Al(CH3)ClF adsorbed on the Al-terminated RuAl(100) surface
functional: detailed balance with unit sticking on RPBE//rev-vdW-DF2
remark: the same calculation in rev-vdW-DF2 missed its lab check on binding energies
log10 of the desorption rate constant in s⁻¹ (200 °C): 2.4
log10 of the desorption rate constant in s⁻¹ (300 °C): 5.1
log10 of the desorption rate constant in s⁻¹ (400 °C): 7.0

surface reaction SiF2I(ads) → SiF2(ads) + I(ads) on C49-TiSi2(021) with Si termination (lattice parameters a < c < b)
functional: r2SCAN+rVV10//rev-vdW-DF2
remark: not checked against measurements; a pose with a barely broken bond is lower
reaction energy (each species adsorbed separately): -0.82 eV

substrate-free HfO2 film with a thickness of 2 cation layers, cut parallel to the (001) plane of the polar Pca21 crystal, polar axis c, with 2 H2O taken up on each face per 26 Å² cell, faces named by its polarization as cut
functional: r2SCAN on r2SCAN+rVV10 geometries
remark: not checked against measurements
energy of the crystal that it was cut from relative to the bulk monoclinic (P21/c) phase: 61.7 meV per cation

InGaZnO4 (amorphous), In atom (neighbours O at 2.11, 2.14, 2.17, 2.20 and 2.26 Å; nearest metal In at 3.22 Å; 4.85 Å from the defect) at an O vacancy (charge +1; the missing O was bonded to 2 In, 1 Ga and 1 Zn; nearest metals Ga at 1.7 Å, In at 2.4 Å, Zn at 2.6 Å, In at 2.8 Å and Zn at 3.2 Å)
functional: LAK on r2SCAN geometries
remark: a learned potential made the glass; this form is never the stable one in HSE06
net s spin on the atom (in its PAW sphere): 0.003 electrons
net p spin on the atom (in its PAW sphere): 0.001 electrons
net d spin on the atom (in its PAW sphere): 0.000 electrons

Al/Ir-terminated IrAl(110) with an adlayer of N atoms, 1.02 nm² cell
functional: r2SCAN+rVV10//rev-vdW-DF2
remark: not checked against measurements; the surface itself rearranges; lies above a mixture of thinner and denser layers in rev-vdW-DF2
mean formation energy per adsorbate (7.8 per nm², against N2(g)): 0.21 eV
mean formation energy per adsorbate (9.8 per nm², against N2(g)): 0.26 eV

indium(III) phosphide (F-43m), in compression along [111], other stresses relaxed
functional: r2SCAN
volume change (at 0.8% compressive strain): -0.5 %
volume change (at 2% compressive strain): -1.1 %
volume change (at 4% compressive strain): -2.1 %
volume change (at 6% compressive strain): -3.2 %
volume change (at 8% compressive strain): -4.2 %
volume change (at 10% compressive strain): -5.2 %

amorphous phase of In-Ga-Zn-O with 2:2:1 cation stoichiometry, In atom (with a share of the trapped electrons; neighbours O at 2.07, 2.12, 2.32 and 2.51 Å; nearest metal In at 2.74 Å; 2.64 Å from the defect) at interstitial H (charge -1; as a hydroxyl; nearest metals In at 2.6 Å, Ga at 2.7 Å, In at 2.8 Å, In at 2.9 Å and In at 2.9 Å)
functional: LAK ΔSCF on r2SCAN geometries
remark: not checked against measurements; a learned potential made the glass; the structure isn't a minimum in HSE06; metals trap two of the electrons, and in HSE06 such forms are almost never as stable as charge +1; includes a lasting rearrangement of the glass; without the cell's charged background, about 0.2 eV higher per unit of positive charge
core-level In 3d binding-energy shift (relative to its element's mean in the defect-free film): -0.57 eV

clean GaP(110), reaction Al(CH3)3(g) → Al(CH3)2* + CH3* (dissociative adsorption; Al(CH3)2 goes to the P atom and CH3 to the Ga atom) at two bonded surface atoms (bare Ga and bare P), 1.25 nm² cell
functional: r2SCAN+rVV10
remark: charges from the smooth valence density
Bader charge of the reacting P atom at the transition state: -1.24 e
Bader charge of the reacting Ga atom at the transition state: 0.96 e
Bader charge of the reacting Al atom at the transition state: 2.23 e
Bader charge of the reacting C atom at the transition state: -0.52 e

amorphous In-Ga-Zn oxide (In:Ga:Zn = 4:1:1), O atom (bonded to 4 In at 2.13 to 2.29 Å) (the lower in coupling of 2 such), defect-free, quenched sample 4
functional: LAK on r2SCAN geometries
remark: such values missed their lab check; a learned potential made the glass
quadrupole coupling C_Q of ¹⁷O: -2.00 MHz

gaseous NFCl, name: chlorofluoronitrogen
functional: binary-encounter-Bethe (BEB) theory on Hartree-Fock orbitals with an ωB97M-V threshold
remark: not checked against measurements
peak total electron-impact ionization cross section: 5.29 Å²
electron energy at the peak of the ionization cross section: 92 eV

the gas-phase reaction SnMe3(GeH3) → SnMe3 + GeH3
functional: a collision-limit estimate on ωB97M-V//PBE0-D3(BJ)
remark: not checked against measurements
log10 of an upper bound on the high-pressure rate constant in s⁻¹ (200 °C): -11.1
log10 of an upper bound on the high-pressure rate constant in s⁻¹ (300 °C): -6.0
log10 of an upper bound on the high-pressure rate constant in s⁻¹ (400 °C): -2.4

adsorbed CHNH on Mo(110)
functional: r2SCAN+rVV10//rev-vdW-DF2
remark: the same calculation in rev-vdW-DF2 missed its lab check
formation energy (against CH4(g), NH3(g) and H2(g)): -0.15 eV

H3O⁺-assisted hydrolysis of SiF3–OSi(OH)2F (a cluster mimicking SiO2) at the Si–O bond in water, 3 further explicit waters, etchant at 1 mol/L, associative path
functional: PBE0-D3(BJ)/SMD//B3LYP-D4
remark: this method missed its lab check; probably too high, as the hydronium must stay beside the bond
Gibbs energy barrier at 25 °C (largest rise from the reactants or any minimum reached first): 68.0 kJ/mol
log10 of the Eyring rate per bond in s⁻¹ (25 °C, 1 mol/L of etchant): 0.9

epitaxial Cu strained to the in-plane lattice of Pt(111)
functional: r2SCAN+rVV10
biaxial misfit strain (positive if stretched) (against its own fcc (111)): 10.2 %

an adatom of Hf on free-standing monolayer 1T-HfSe2
functional: dielectric-dependent range-separated hybrid r2SCAN
remark: depends on the cell's size; such values missed their lab check
transition level above valence band (-1/-2): 1.87 eV
transition level below conduction band (-1/-2): 0.19 eV
transition level relative to the vacuum level (-1/-2): -4.63 eV

gas-phase dissociation MoCp2(OMe) → MoCp2 + OCH3
functional: PBE0-D3(BJ)//ωB97X-D3(BJ)
remark: not checked against measurements
bond dissociation energy at 0 K: 2.53 eV

gaseous GaH(OMe)2, name: hydridodimethoxogallium
functional: ωB97M-V//ωB97X-D3(BJ)
remark: not checked against measurements
vertical ionization energy: 10.01 eV
adiabatic ionization energy (the cation is rearranged): 8.82 eV
adiabatic electron affinity: 0.36 eV
anion vertical detachment energy: 1.52 eV

N_O in amorphous In-Ga-Zn-O (In:Ga:Zn = 1:2:1), Fermi level at the conduction band minimum, against ½N2 and ½O2
functional: HISS
remark: a learned potential made the glass; not checked against measurements, and a related check on crystals missed
standard deviation over sites of the formation energy (charge +1): 0.63 eV
standard deviation over sites of the formation energy (charge -1): 0.35 eV

gaseous TiOF⁻, triplet, anion of: fluorooxotitanium
functional: ωB97X-D3(BJ)
remark: a ground state's spin is unsure
zero-point energy: 0.106 eV

the gas-phase dissociative electron attachment e⁻ + Ta(SH) → Ta⁻ + SH
functional: CCSD(T)//ωB97X-D3(BJ)
remark: not checked against measurements; a ground state's spin is unsure; an atom's spin-orbit lowering may be too small
thermochemical threshold energy at 0 K: 3.25 eV

single Ir adatom on substrate-free graphene with a Stone-Wales defect
functional: RPBE on r2SCAN+rVV10 geometries
remark: the same calculation in r2SCAN+rVV10 missed its lab check; the atom heals the defect; the highest hop lies on one face, not in the crossing
energy relative to the free atom (at the transition state for passing through): 0.19 eV
energy relative to an adatom on the pristine sheet (at the transition state for passing through): 0.84 eV

pristine Ru(0001), reaction Ru(tmm)(CO)3 → Ru(tmm)(CO)2* + CO* (Ru(tmm)(CO)3 = tricarbonyl(trimethylenemethane)ruthenium) at a full inhibitor layer of 3-hexyne (bound by hexyne → C6H9* + ½ H2; 3.2 per nm²), 1.57 nm² cell, gas at 10 Pa
functional: transition-state theory on r2SCAN+rVV10
remark: not checked against measurements; with estimated vibrations
log10 of the net rate per site in s⁻¹, ignoring competing reactions (150 °C): -19.5
log10 of the net rate per site in s⁻¹, ignoring competing reactions (250 °C): -16.0
log10 of the net rate per site in s⁻¹, ignoring competing reactions (350 °C): -13.6

amorphous In-Ga-Zn oxide (In:Ga:Zn = 1:3:2), O atom (bonded to 1 Ga and 2 Zn at 1.78 to 1.96 Å), defect-free, quenched sample 3
functional: r2SCAN with semicore states
remark: such values missed their lab check; a learned potential made the glass
quadrupole coupling C_Q of ¹⁷O: 5.59 MHz

Y4C5 (Pbam), r2SCAN structure, axes c < a < b
functional: r2SCAN+SOC
product ρλ of resistivity and mean free path (constant mean free path, along a): 26.4 ×10⁻¹⁶ Ω m²
product ρλ of resistivity and mean free path (constant mean free path, along b): 23.9 ×10⁻¹⁶ Ω m²
product ρλ of resistivity and mean free path (constant mean free path, along c): 16.3 ×10⁻¹⁶ Ω m²
product ρλ of resistivity and mean free path (constant mean free path, from the conductivity's mean over directions): 21.3 ×10⁻¹⁶ Ω m²